InGaZnO4 in the amorphous phase, O atom (bonded to 1 In, 1 Ga and 1 Zn; 3.39 Å from the defect) at interstitial H (charge -1; as H on metal; nearest metals Ga at 1.6 Å, Zn at 1.8 Å, Zn at 2.9 Å, Ga at 3.1 Å and Zn at 3.5 Å)
functional: HSE06 on r²SCAN geometries
remark: such values missed their lab check; a learned potential made the glass; usually not the lowest form at this charge; includes a lasting rearrangement of the glass
¹⁷O NMR quadrupolar coupling parameter C_Q: 6.02 MHz